Relaxed structures from a DFT study of Ca at the Σ5 (001) twist grain boundary in bcc Mo

They can include metastable forms and reference structures, such as a clean host or a free molecule. Learned potentials proposed many of the starting structures, and made any amorphous part.

A periodic cell (CaMo163), relaxed in r2SCAN with the first 32 atoms held:
164
Lattice="9.9636 0 0 0 9.9636 0 -1.9842 1.9842 26.1971" pbc="T T T"
Mo 8.542 0.077 0
Mo 5.398 1.915 0
Mo 3.56 5.059 0
Mo 0.416 6.897 0
Mo 2.547 2.244 0.391
Mo 6.412 4.729 0.389
Mo 7.529 7.226 0.391
Mo 1.431 9.711 0.389
Mo 3.637 0.346 1.726
Mo 0.344 1.646 1.73
Mo 8.619 5.328 1.726
Mo 5.326 6.629 1.73
Mo 7.367 2.426 1.924
Mo 4.48 3.487 1.946
Mo 1.596 4.55 1.923
Mo 2.384 7.408 1.924
Mo 9.462 8.469 1.946
Mo 6.578 9.532 1.923
Mo 4.986 2.981 24.251
Mo 1.066 5.079 24.274
Mo 3.925 5.868 24.273
Mo 0.004 7.963 24.251
Mo 6.049 10.062 24.274
Mo -1.057 10.85 24.273
Mo 1.845 2.138 24.471
Mo -1.837 3.827 24.467
Mo 6.827 7.12 24.471
Mo 3.145 8.81 24.467
Mo 6.228 4.914 25.808
Mo -1.239 6.03 25.807
Mo 1.246 9.896 25.808
Mo 3.743 11.012 25.807
Mo 8.489 0.504 3.406
Mo 5.458 1.506 3.401
Mo 2.483 2.464 3.39
Mo 9.466 3.496 3.4
Mo 6.481 4.531 3.388
Mo 3.509 5.486 3.408
Mo 0.475 6.486 3.407
Mo 7.469 7.443 3.395
Mo 4.485 8.476 3.394
Mo 1.498 9.513 3.383
Mo 3.486 0.507 4.924
Mo 0.49 1.52 4.94
Mo 8.473 5.485 4.945
Mo 5.481 6.501 4.933
Mo 7.468 2.506 4.971
Mo 4.487 3.507 4.994
Mo 1.498 4.5 4.98
Mo 2.489 7.488 4.982
Mo 9.464 8.481 4.99
Mo 6.48 9.481 4.99
Mo 8.479 0.516 6.54
Mo 5.478 1.513 6.524
Mo 2.491 2.522 6.529
Mo 9.467 3.519 6.531
Mo 6.472 4.511 6.527
Mo 3.491 5.506 6.536
Mo 0.501 6.503 6.538
Mo 7.477 7.491 6.543
Mo 4.487 8.488 6.504
Mo 1.496 9.49 6.506
Mo 3.485 10.503 8.047
Mo 0.498 1.514 8.078
Mo 7.481 2.514 8.088
Mo 4.486 3.524 8.136
Mo 1.491 4.521 8.135
Mo 8.477 5.512 8.097
Mo 5.488 6.499 8.078
Mo 2.498 7.502 8.13
Mo -0.502 8.485 8.139
Mo 6.47 9.493 8.144
Mo 5.491 1.552 9.637
Mo 4.544 8.529 9.571
Mo 1.451 9.542 9.6
Mo 2.483 2.585 9.663
Mo -0.481 3.497 9.669
Mo 6.475 4.516 9.654
Mo 3.491 5.476 9.688
Mo 0.497 6.5 9.666
Mo 7.498 7.537 9.713
Mo 8.442 10.439 9.704
Mo 3.412 10.604 11.04
Mo 0.477 1.527 11.137
Mo 5.488 6.462 11.139
Mo 7.548 2.564 11.158
Mo 8.379 5.406 11.159
Mo 4.652 3.345 11.363
Mo 1.391 4.656 11.353
Mo -0.329 8.348 11.351
Mo 6.167 9.622 11.43
Ca 2.702 7.835 11.486
Mo 2.397 2.719 12.724
Mo 7.487 7.716 12.654
Mo 8.441 10.217 12.654
Mo 3.593 5.163 12.75
Mo -0.485 3.051 13.053
Mo 6.467 4.882 13.083
Mo 1.133 10.037 13.314
Mo 4.16 10.771 13.445
Mo 6.685 2.039 13.478
Mo -0.746 5.869 13.485
Mo 4.972 7.767 13.46
Mo 1.74 6.888 13.642
Mo 4.817 3.061 14.838
Mo 1.141 4.758 14.848
Mo -0.13 8.088 14.84
Mo 6.098 9.804 14.852
Mo 1.932 1.858 15.044
Mo 2.987 8.896 14.972
Mo -0.979 11.017 15.035
Mo 7.969 3.941 15.058
Mo 4.073 5.973 15.1
Mo 6.971 6.854 15.062
Mo 6.926 1.948 16.507
Mo -0.014 2.958 16.529
Mo 2.993 3.931 16.539
Mo 6.001 4.92 16.543
Mo -0.954 5.943 16.52
Mo 1.96 6.931 16.532
Mo 7.966 8.936 16.524
Mo 0.993 9.905 16.54
Mo 4.013 10.902 16.493
Mo 4.978 7.944 16.569
Mo 1.995 1.946 18.109
Mo 4.972 2.945 18.06
Mo 7.971 3.948 18.119
Mo 1.004 4.943 18.064
Mo 3.991 5.945 18.12
Mo 6.979 6.936 18.118
Mo -0.009 7.943 18.06
Mo 2.991 8.931 18.095
Mo 5.986 9.928 18.068
Mo -0.993 10.931 18.098
Mo 6.97 1.964 19.654
Mo -0.001 2.96 19.663
Mo 2.989 3.95 19.663
Mo 5.984 4.949 19.67
Mo -0.993 5.95 19.666
Mo 1.991 6.949 19.655
Mo 4.981 7.944 19.676
Mo 7.971 8.936 19.657
Mo 1.001 9.931 19.672
Mo 3.986 10.929 19.657
Mo 4.984 2.965 21.205
Mo 0.998 4.963 21.212
Mo 3.987 5.951 21.224
Mo 0.001 7.948 21.207
Mo 5.981 9.947 21.214
Mo -0.993 10.935 21.217
Mo 1.986 1.971 21.259
Mo 7.984 3.962 21.262
Mo 6.968 6.955 21.263
Mo 3.002 8.943 21.258
Mo 6.976 1.999 22.787
Mo 0.004 2.974 22.795
Mo 2.994 3.948 22.794
Mo 6.021 4.971 22.806
Mo -1.03 5.957 22.807
Mo 1.992 6.98 22.785
Mo 4.984 7.957 22.798
Mo 7.976 8.931 22.791
Mo 1.038 9.952 22.807
Mo 3.95 10.94 22.803

A periodic cell (CaMo163), relaxed in r2SCAN with the first 32 atoms held:
164
Lattice="9.9636 0 0 0 9.9636 0 -1.9842 1.9842 26.1971" pbc="T T T"
Mo 8.542 0.077 0
Mo 5.398 1.915 0
Mo 3.56 5.059 0
Mo 0.416 6.897 0
Mo 2.547 2.244 0.391
Mo 6.412 4.729 0.389
Mo 7.529 7.226 0.391
Mo 1.431 9.711 0.389
Mo 3.637 0.346 1.726
Mo 0.344 1.646 1.73
Mo 8.619 5.328 1.726
Mo 5.326 6.629 1.73
Mo 7.367 2.426 1.924
Mo 4.48 3.487 1.946
Mo 1.596 4.55 1.923
Mo 2.384 7.408 1.924
Mo 9.462 8.469 1.946
Mo 6.578 9.532 1.923
Mo 4.986 2.981 24.251
Mo 1.066 5.079 24.274
Mo 3.925 5.868 24.273
Mo 0.004 7.963 24.251
Mo 6.049 10.062 24.274
Mo -1.057 10.85 24.273
Mo 1.845 2.138 24.471
Mo -1.837 3.827 24.467
Mo 6.827 7.12 24.471
Mo 3.145 8.81 24.467
Mo 6.228 4.914 25.808
Mo -1.239 6.03 25.807
Mo 1.246 9.896 25.808
Mo 3.743 11.012 25.807
Mo 8.488 0.494 3.412
Mo 5.456 1.497 3.408
Mo 2.483 2.454 3.394
Mo 9.464 3.486 3.404
Mo 6.481 4.522 3.389
Mo 3.507 5.475 3.41
Mo 0.474 6.48 3.409
Mo 7.465 7.435 3.391
Mo 4.481 8.466 3.401
Mo 1.497 9.504 3.391
Mo 3.487 0.489 4.94
Mo 8.469 5.467 4.948
Mo 5.476 6.486 4.934
Mo 0.494 1.502 4.951
Mo 7.468 2.488 4.98
Mo 4.48 3.487 4.998
Mo 1.496 4.482 4.99
Mo 2.486 7.473 4.987
Mo 9.466 8.467 4.996
Mo 6.482 9.462 4.992
Mo 8.475 0.498 6.542
Mo 5.476 1.493 6.541
Mo 2.486 2.484 6.534
Mo -0.491 3.482 6.529
Mo 6.481 4.484 6.526
Mo 3.486 5.466 6.545
Mo 7.474 7.479 6.537
Mo 4.477 8.468 6.531
Mo 1.486 9.471 6.524
Mo 0.494 6.475 6.552
Mo 0.495 1.493 8.14
Mo 7.473 2.491 8.098
Mo 4.471 3.475 8.145
Mo 1.492 4.496 8.148
Mo 8.47 5.466 8.102
Mo 5.478 6.475 8.076
Mo 2.487 7.484 8.109
Mo -0.496 8.451 8.149
Mo 6.489 9.472 8.143
Mo 3.483 10.459 8.091
Mo 1.498 9.429 9.646
Mo 5.48 1.492 9.653
Mo 2.533 2.538 9.671
Mo -0.502 3.519 9.651
Mo 6.45 4.494 9.652
Mo 3.481 5.45 9.695
Mo 0.497 6.475 9.685
Mo 7.479 7.495 9.691
Mo 4.51 8.453 9.658
Mo 8.425 10.408 9.676
Mo 5.481 6.474 11.129
Mo 7.532 2.563 11.164
Mo 8.365 5.439 11.159
Mo 2.594 7.505 11.158
Mo 3.428 10.383 11.164
Mo 4.673 3.339 11.344
Mo 6.289 9.608 11.347
Ca 0.499 1.492 11.432
Mo 1.351 4.639 11.385
Mo -0.353 8.306 11.385
Mo 3.612 5.247 12.71
Mo 7.35 7.698 12.708
Mo 2.609 2.811 12.765
Mo 8.355 10.133 12.769
Mo -0.627 3.386 13.054
Mo 6.403 4.941 13.132
Mo 4.554 8.009 13.121
Mo 1.623 9.557 13.056
Mo 6.71 2.07 13.513
Mo -0.763 5.976 13.512
Mo 1.763 6.969 13.511
Mo 4.255 10.874 13.516
Mo 4.806 3.158 14.833
Mo 6.16 9.782 14.828
Mo 1.127 4.822 14.854
Mo -0.126 8.121 14.859
Mo 1.905 1.869 14.973
Mo -0.907 11.072 14.977
Mo 7.936 3.999 15.082
Mo 4.061 6.069 15.052
Mo 6.903 6.875 15.051
Mo 3.029 8.945 15.083
Mo 6.939 1.973 16.498
Mo -0.004 3.003 16.504
Mo 2.982 3.973 16.517
Mo -0.956 5.992 16.511
Mo 1.956 6.95 16.507
Mo 4.991 7.984 16.547
Mo 7.983 8.97 16.519
Mo 1.004 9.942 16.51
Mo 4.024 10.969 16.503
Mo 5.974 4.96 16.552
Mo 4.969 2.984 18.049
Mo 1.993 1.98 18.081
Mo 7.974 3.979 18.115
Mo 1.004 4.971 18.059
Mo 3.987 5.973 18.103
Mo 6.978 6.967 18.111
Mo -0.003 7.973 18.056
Mo 2.991 8.962 18.115
Mo 5.993 9.96 18.052
Mo -0.991 10.96 18.074
Mo 6.972 1.99 19.642
Mo 1.992 6.971 19.648
Mo 0.001 2.984 19.651
Mo 2.99 3.974 19.651
Mo 5.982 4.971 19.671
Mo -0.993 5.973 19.656
Mo 4.986 7.97 19.666
Mo 7.977 8.962 19.652
Mo 1.005 9.957 19.656
Mo 3.989 10.955 19.652
Mo 1.986 1.989 21.248
Mo 4.985 2.984 21.199
Mo 0.998 4.98 21.207
Mo 3.985 5.968 21.218
Mo 0.005 7.968 21.2
Mo 5.981 9.964 21.207
Mo -0.994 10.95 21.209
Mo 7.986 3.975 21.259
Mo 6.97 6.97 21.258
Mo 3.003 8.96 21.26
Mo 6.976 2.007 22.781
Mo 0.004 2.982 22.789
Mo 2.995 3.956 22.788
Mo 6.019 4.98 22.806
Mo -1.031 5.967 22.801
Mo 1.994 6.989 22.783
Mo 4.986 7.965 22.796
Mo 7.978 8.94 22.787
Mo 1.037 9.963 22.801
Mo 3.951 10.948 22.799

A slab (CaMo163), relaxed in r2SCAN with the first 32 atoms held:
164
Lattice="9.9636 0 0 0 9.9636 0 0 0 38.3" pbc="T T F"
Mo 6.091 0.108 15.738
Mo 8.925 0.887 15.743
Mo 5.013 2.987 15.703
Mo 1.109 5.09 15.738
Mo 3.943 5.869 15.743
Mo 0.031 7.969 15.703
Mo 1.841 2.189 15.95
Mo 8.189 3.787 15.952
Mo 6.823 7.171 15.95
Mo 3.207 8.769 15.952
Mo 3.747 1.057 17.239
Mo 6.282 4.921 17.241
Mo 8.729 6.039 17.239
Mo 1.3 9.903 17.241
Mo 6.525 2.136 17.725
Mo 3.495 3.86 17.706
Mo 1.543 7.118 17.725
Mo 8.477 8.842 17.706
Mo 9.441 1.721 18.032
Mo 0.591 4.265 18.031
Mo 4.458 6.703 18.032
Mo 5.572 9.247 18.031
Mo 1.653 2.368 19.405
Mo 8.374 3.621 19.4
Mo 6.635 7.35 19.405
Mo 3.392 8.603 19.4
Mo 7.506 0.505 19.589
Mo 4.61 1.551 19.585
Mo 5.417 4.436 19.588
Mo 2.524 5.487 19.589
Mo 9.592 6.533 19.585
Mo 0.435 9.418 19.588
Ca 9.107 0.912 5.579
Mo 2.279 1.886 6.521
Mo 4.786 3.084 6.514
Mo 0.859 5.059 6.529
Mo 4.194 5.86 6.519
Mo 6.942 7.08 6.549
Mo 0.294 7.811 6.511
Mo 2.742 9.1 6.481
Mo 8.055 3.94 6.577
Mo 6.004 9.945 6.584
Mo 7.01 1.99 7.905
Mo 0.023 3.004 7.924
Mo 6.031 4.986 7.945
Mo 8.981 5.973 7.94
Mo 5.018 7.967 7.914
Mo 7.974 8.951 7.931
Mo 4.047 0.973 7.968
Mo 3.016 4.002 7.96
Mo 2.064 6.946 7.957
Mo 1.032 9.958 7.992
Mo 8.997 0.997 9.475
Mo 5.034 2.979 9.527
Mo 1.013 4.969 9.543
Mo 0.028 7.972 9.533
Mo 3.015 8.961 9.545
Mo 2.022 1.997 9.553
Mo 8.004 3.98 9.566
Mo 4.03 5.971 9.56
Mo 7.011 6.993 9.563
Mo 6.018 9.958 9.563
Mo 1.032 0 11.123
Mo 4.016 0.996 11.117
Mo 7.015 1.986 11.091
Mo 0.026 2.975 11.093
Mo 3.011 3.984 11.105
Mo 6.016 4.972 11.112
Mo 8.997 5.976 11.11
Mo 2.029 6.98 11.106
Mo 5.023 7.97 11.098
Mo 8.013 8.972 11.097
Mo 6.009 0.007 12.682
Mo 8.999 0.987 12.661
Mo 2.018 1.993 12.721
Mo 5.018 2.99 12.659
Mo 8.018 3.982 12.725
Mo 1.028 4.988 12.671
Mo 4.022 5.964 12.681
Mo 6.995 6.981 12.721
Mo 0.035 7.968 12.665
Mo 3.029 8.961 12.715
Mo 7.004 2.012 14.227
Mo 0.033 2.986 14.219
Mo 3.025 3.964 14.232
Mo 2.024 6.993 14.233
Mo 5.015 7.969 14.223
Mo 8.007 8.947 14.229
Mo 1.073 0.005 14.263
Mo 3.976 0.986 14.262
Mo 6.051 4.988 14.264
Mo 8.96 5.968 14.262
Mo 2.522 0.504 21.052
Mo 9.5 1.536 21.055
Mo 6.526 2.493 21.066
Mo 3.499 3.496 21.064
Mo 0.528 4.455 21.054
Mo 7.504 5.486 21.052
Mo 4.519 6.518 21.055
Mo 1.544 7.475 21.066
Mo 8.481 8.478 21.064
Mo 5.51 9.437 21.055
Mo 1.528 2.488 22.621
Mo 8.499 3.503 22.622
Mo 6.509 7.47 22.621
Mo 3.517 8.484 22.622
Mo 7.503 0.504 22.658
Mo 4.517 1.502 22.659
Mo 5.508 4.49 22.658
Mo 2.521 5.486 22.658
Mo 9.499 6.483 22.659
Mo 0.526 9.472 22.658
Mo 2.52 0.502 24.197
Mo 9.496 1.506 24.197
Mo 6.511 2.498 24.196
Mo 3.517 3.491 24.203
Mo 0.53 4.489 24.196
Mo 7.502 5.484 24.197
Mo 4.514 6.488 24.197
Mo 1.529 7.479 24.196
Mo 8.499 8.473 24.203
Mo 5.512 9.471 24.197
Mo 7.501 0.508 25.804
Mo 4.521 1.502 25.803
Mo 1.527 2.497 25.782
Mo 8.496 3.492 25.795
Mo 5.511 4.488 25.803
Mo 2.519 5.489 25.804
Mo 9.503 6.484 25.803
Mo 6.509 7.478 25.782
Mo 3.514 8.474 25.796
Mo 0.529 9.47 25.803
Mo 2.521 0.495 27.344
Mo 9.486 1.502 27.342
Mo 6.508 2.497 27.317
Mo 3.528 3.493 27.345
Mo 0.529 4.501 27.341
Mo 7.503 5.476 27.345
Mo 4.504 6.484 27.342
Mo 1.526 7.479 27.317
Mo 8.51 8.474 27.345
Mo 5.511 9.483 27.341
Mo 1.525 2.496 28.899
Mo 6.507 7.478 28.899
Mo 7.483 0.514 28.982
Mo 4.524 1.522 28.984
Mo 8.492 3.475 28.983
Mo 5.53 4.481 28.982
Mo 2.501 5.496 28.982
Mo 9.506 6.503 28.984
Mo 3.51 8.457 28.983
Mo 0.549 9.463 28.982
Mo 6.509 2.499 30.324
Mo 1.527 7.481 30.324
Mo 2.534 0.635 30.422
Mo 9.625 1.488 30.421
Mo 3.387 3.509 30.424
Mo 0.514 4.361 30.42
Mo 7.516 5.617 30.422
Mo 4.643 6.469 30.421
Mo 8.369 8.49 30.424
Mo 5.496 9.343 30.42
Mo 1.524 2.5 31.806
Mo 6.506 7.481 31.806

A slab (CaMo163), relaxed in r2SCAN with the first 32 atoms held:
164
Lattice="9.9636 0 0 0 9.9636 0 0 0 38.3" pbc="T T F"
Mo 6.091 0.108 15.738
Mo 8.925 0.887 15.743
Mo 5.013 2.987 15.703
Mo 1.109 5.09 15.738
Mo 3.943 5.869 15.743
Mo 0.031 7.969 15.703
Mo 1.841 2.189 15.95
Mo 8.189 3.787 15.952
Mo 6.823 7.171 15.95
Mo 3.207 8.769 15.952
Mo 3.747 1.057 17.239
Mo 6.282 4.921 17.241
Mo 8.729 6.039 17.239
Mo 1.3 9.903 17.241
Mo 6.525 2.136 17.725
Mo 3.495 3.86 17.706
Mo 1.543 7.118 17.725
Mo 8.477 8.842 17.706
Mo 9.441 1.721 18.032
Mo 0.591 4.265 18.031
Mo 4.458 6.703 18.032
Mo 5.572 9.247 18.031
Mo 1.653 2.368 19.405
Mo 8.374 3.621 19.4
Mo 6.635 7.35 19.405
Mo 3.392 8.603 19.4
Mo 7.506 0.505 19.589
Mo 4.61 1.551 19.585
Mo 5.417 4.436 19.588
Mo 2.524 5.487 19.589
Mo 9.592 6.533 19.585
Mo 0.435 9.418 19.588
Ca 3.093 9.076 5.58
Mo 6.161 0.259 6.51
Mo 8.944 0.831 6.531
Mo 2.119 2.249 6.517
Mo 4.875 2.712 6.483
Mo 8.11 4.154 6.524
Mo 0.921 4.76 6.512
Mo 6.892 6.925 6.545
Mo 4.051 5.975 6.58
Mo 0.081 8.007 6.577
Mo 6.013 4.987 7.921
Mo 8.995 5.996 7.945
Mo 2.026 6.979 7.908
Mo 5.027 7.94 7.927
Mo 8.004 8.947 7.933
Mo 1.009 9.957 7.928
Mo 4.023 0.993 7.989
Mo 7.034 2.031 7.951
Mo 0.012 2.983 7.957
Mo 3.039 4.015 7.965
Mo 6.01 0 9.536
Mo 9.015 0.978 9.541
Mo 5.016 2.981 9.528
Mo 1.035 5.004 9.531
Mo 3.016 8.963 9.489
Mo 2.021 1.992 9.551
Mo 8.005 3.994 9.571
Mo 4.026 5.984 9.562
Mo 6.99 6.979 9.562
Mo 0.038 7.971 9.552
Mo 4.011 0.993 11.123
Mo 7.002 2 11.103
Mo 0.029 2.976 11.105
Mo 3.023 3.984 11.105
Mo 6.015 4.989 11.11
Mo 9.003 5.979 11.113
Mo 2.033 6.988 11.093
Mo 5.008 7.977 11.096
Mo 8.007 8.965 11.097
Mo 1.045 9.957 11.105
Mo 6.01 0.01 12.672
Mo 9.004 0.989 12.671
Mo 2.018 1.999 12.721
Mo 5.016 2.985 12.658
Mo 8.015 3.982 12.729
Mo 1.027 4.994 12.667
Mo 4.022 5.968 12.681
Mo 6.994 6.977 12.721
Mo 0.031 7.975 12.669
Mo 3.031 8.962 12.708
Mo 7.004 2.012 14.232
Mo 0.033 2.989 14.225
Mo 3.025 3.965 14.232
Mo 2.024 6.993 14.227
Mo 5.015 7.972 14.221
Mo 8.007 8.947 14.23
Mo 1.071 0.007 14.258
Mo 3.977 0.987 14.262
Mo 6.052 4.993 14.26
Mo 8.96 5.968 14.263
Mo 2.522 0.504 21.051
Mo 9.501 1.537 21.054
Mo 6.526 2.493 21.066
Mo 3.499 3.496 21.064
Mo 0.528 4.455 21.055
Mo 7.504 5.486 21.051
Mo 4.519 6.518 21.055
Mo 1.544 7.476 21.066
Mo 8.481 8.478 21.064
Mo 5.51 9.437 21.055
Mo 1.528 2.488 22.621
Mo 8.499 3.503 22.622
Mo 6.51 7.47 22.621
Mo 3.518 8.484 22.622
Mo 7.503 0.505 22.658
Mo 4.517 1.502 22.658
Mo 5.509 4.49 22.658
Mo 2.521 5.487 22.658
Mo 9.499 6.484 22.658
Mo 0.527 9.472 22.658
Mo 2.521 0.503 24.197
Mo 9.496 1.506 24.197
Mo 6.511 2.498 24.196
Mo 3.518 3.491 24.203
Mo 0.531 4.49 24.196
Mo 7.503 5.485 24.197
Mo 4.514 6.488 24.197
Mo 1.529 7.48 24.196
Mo 8.499 8.473 24.203
Mo 5.513 9.472 24.196
Mo 7.502 0.508 25.804
Mo 4.522 1.503 25.803
Mo 1.528 2.497 25.782
Mo 8.497 3.492 25.795
Mo 5.511 4.489 25.802
Mo 2.52 5.49 25.804
Mo 9.504 6.485 25.803
Mo 6.51 7.479 25.782
Mo 3.515 8.474 25.796
Mo 0.529 9.471 25.802
Mo 2.521 0.495 27.344
Mo 9.487 1.502 27.342
Mo 6.509 2.498 27.317
Mo 3.529 3.493 27.345
Mo 0.53 4.501 27.341
Mo 7.503 5.477 27.344
Mo 4.505 6.484 27.342
Mo 1.527 7.48 27.317
Mo 8.511 8.475 27.345
Mo 5.512 9.483 27.341
Mo 1.526 2.497 28.899
Mo 6.508 7.478 28.899
Mo 7.484 0.514 28.982
Mo 4.525 1.522 28.984
Mo 8.492 3.476 28.982
Mo 5.531 4.482 28.982
Mo 2.502 5.496 28.982
Mo 9.507 6.504 28.984
Mo 3.51 8.457 28.983
Mo 0.549 9.463 28.982
Mo 6.509 2.5 30.324
Mo 1.528 7.482 30.324
Mo 2.535 0.636 30.422
Mo 9.626 1.488 30.421
Mo 3.388 3.509 30.424
Mo 0.515 4.362 30.42
Mo 7.517 5.618 30.422
Mo 4.644 6.47 30.421
Mo 8.37 8.491 30.424
Mo 5.497 9.344 30.42
Mo 1.526 2.5 31.806
Mo 6.508 7.482 31.806

A slab (CaMo163), relaxed in r2SCAN with the first 32 atoms held:
164
Lattice="9.9636 0 0 0 9.9636 0 0 0 38.3" pbc="T T F"
Mo 6.091 0.108 15.738
Mo 8.925 0.887 15.743
Mo 5.013 2.987 15.703
Mo 1.109 5.09 15.738
Mo 3.943 5.869 15.743
Mo 0.031 7.969 15.703
Mo 1.841 2.189 15.95
Mo 8.189 3.787 15.952
Mo 6.823 7.171 15.95
Mo 3.207 8.769 15.952
Mo 3.747 1.057 17.239
Mo 6.282 4.921 17.241
Mo 8.729 6.039 17.239
Mo 1.3 9.903 17.241
Mo 6.525 2.136 17.725
Mo 3.495 3.86 17.706
Mo 1.543 7.118 17.725
Mo 8.477 8.842 17.706
Mo 9.441 1.721 18.032
Mo 0.591 4.265 18.031
Mo 4.458 6.703 18.032
Mo 5.572 9.247 18.031
Mo 1.653 2.368 19.405
Mo 8.374 3.621 19.4
Mo 6.635 7.35 19.405
Mo 3.392 8.603 19.4
Mo 7.506 0.505 19.589
Mo 4.61 1.551 19.585
Mo 5.417 4.436 19.588
Mo 2.524 5.487 19.589
Mo 9.592 6.533 19.585
Mo 0.435 9.418 19.588
Mo 8.781 1.106 6.502
Mo 2.242 1.884 6.505
Mo 4.794 3.096 6.503
Mo 8.223 3.88 6.505
Mo 0.807 5.088 6.502
Mo 4.239 5.867 6.502
Mo 6.787 7.075 6.505
Mo 0.253 7.858 6.502
Mo 2.805 9.071 6.505
Mo 6.229 9.849 6.502
Mo 1.017 0.006 7.944
Mo 4.031 0.986 7.944
Mo 6.993 1.998 7.941
Mo 0.047 2.979 7.94
Mo 3.008 3.989 7.942
Mo 6.024 4.973 7.945
Mo 8.987 5.983 7.945
Mo 2.04 6.967 7.942
Mo 5.001 7.978 7.939
Mo 8.019 8.958 7.941
Mo 6.013 0 9.538
Mo 8.999 0.993 9.538
Mo 5.011 2.987 9.535
Mo 8.006 3.982 9.549
Mo 1.025 4.985 9.538
Mo 4.023 5.972 9.538
Mo 7.005 6.975 9.549
Mo 0.037 7.97 9.534
Mo 2.027 1.991 9.55
Mo 3.02 8.966 9.55
Mo 4.015 0.996 11.111
Mo 7.005 1.994 11.098
Mo 0.034 2.988 11.098
Mo 3.023 3.981 11.099
Mo 6.017 4.979 11.109
Mo 8.995 5.978 11.109
Mo 2.025 6.976 11.099
Mo 5.015 7.97 11.098
Mo 8.007 8.964 11.098
Mo 1.034 9.962 11.11
Mo 6.012 0.006 12.674
Mo 9 0.988 12.675
Mo 2.017 1.996 12.721
Mo 5.014 2.99 12.665
Mo 8.016 3.98 12.721
Mo 1.026 4.992 12.673
Mo 4.023 5.967 12.674
Mo 6.996 6.978 12.721
Mo 0.034 7.968 12.665
Mo 3.031 8.962 12.721
Mo 7.006 2.012 14.229
Mo 0.033 2.987 14.222
Mo 3.026 3.965 14.23
Mo 2.024 6.994 14.23
Mo 5.016 7.972 14.222
Mo 8.007 8.947 14.229
Mo 1.072 0.006 14.261
Mo 3.976 0.988 14.26
Mo 6.051 4.99 14.26
Mo 8.961 5.967 14.259
Mo 2.522 0.503 21.052
Mo 9.501 1.534 21.06
Mo 6.527 2.493 21.066
Mo 3.5 3.497 21.069
Mo 0.528 4.454 21.055
Mo 7.505 5.486 21.057
Mo 4.518 6.518 21.055
Mo 1.544 7.475 21.072
Mo 8.482 8.478 21.065
Mo 5.509 9.437 21.059
Mo 1.529 2.487 22.621
Mo 8.499 3.503 22.619
Mo 6.511 7.469 22.62
Mo 3.517 8.484 22.622
Mo 7.504 0.506 22.655
Mo 4.518 1.5 22.656
Mo 5.508 4.488 22.654
Mo 2.522 5.486 22.659
Mo 9.501 6.483 22.659
Mo 0.527 9.471 22.659
Mo 2.52 0.503 24.198
Mo 9.495 1.502 24.203
Mo 6.511 2.497 24.192
Mo 3.519 3.495 24.209
Mo 0.532 4.488 24.197
Mo 7.506 5.484 24.204
Mo 4.516 6.489 24.198
Mo 1.529 7.479 24.216
Mo 8.498 8.471 24.204
Mo 5.51 9.471 24.203
Mo 7.513 0.507 25.798
Mo 4.522 1.492 25.797
Mo 1.528 2.497 25.781
Mo 8.497 3.502 25.79
Mo 5.501 4.489 25.796
Mo 2.513 5.496 25.802
Mo 9.511 6.491 25.801
Mo 6.51 7.479 25.78
Mo 3.508 8.465 25.794
Mo 0.538 9.463 25.801
Mo 2.525 0.5 27.34
Mo 9.494 1.487 27.344
Mo 6.509 2.497 27.304
Mo 3.522 3.507 27.347
Mo 0.527 4.495 27.338
Mo 7.518 5.483 27.348
Mo 4.512 6.48 27.339
Mo 8.506 8.477 27.342
Mo 5.498 9.476 27.344
Mo 1.528 7.479 27.402
Mo 1.527 2.495 28.894
Mo 6.509 7.478 28.894
Mo 7.468 0.523 28.97
Mo 4.534 1.537 28.972
Mo 8.484 3.458 28.971
Mo 5.549 4.472 28.97
Mo 2.507 5.466 28.963
Mo 9.476 6.501 28.966
Mo 3.542 8.459 28.965
Mo 0.547 9.493 28.966
Mo 6.509 2.498 30.326
Mo 2.564 0.658 30.397
Mo 9.642 1.447 30.423
Mo 3.373 3.551 30.425
Mo 0.489 4.335 30.395
Mo 7.561 5.632 30.424
Mo 4.669 6.441 30.397
Mo 8.349 8.519 30.399
Mo 5.457 9.327 30.421
Ca 1.529 7.476 31.315
Mo 1.527 2.498 31.802
Mo 6.51 7.481 31.802
